Calculated properties

- Nb2La2PbO9 in I4/mmm: DFT (r2SCAN) theoretical band gap 1.84 eV
- SO2 in Ima2: revTPSS theoretical band gap 3.48 eV
- ZnO in P3m1: DFT-PBEsol theoretical band gap 0.64 eV; vs expt.: ZnO (phase not stated): band gap = 3.37 eV (intrinsic ZnO)
- HfScN in P-6m2, pressurized to 5 GPa: DFT-PBEsol theoretical band gap 0.00 eV